We ran r2SCAN+rVV10 on Sr$_{3}$Ga$_{2}$Sb$_{4}$ (C2/c) (temperature: 600 K) and found that its cubic anharmonic force as a percentage of the harmonic force at classical thermal displacements is 30, its 4ph percentage of the scattering rate of heat-carrying modes is 17 and its off-diagonal contribution to lattice thermal conductivity in percent is 29.
When TaO$_{2}$ (I4$_{1}$/a) is calculated with r²SCAN, the nearest-neighbour bond length d(Ta–O) is 1.95 angstrom.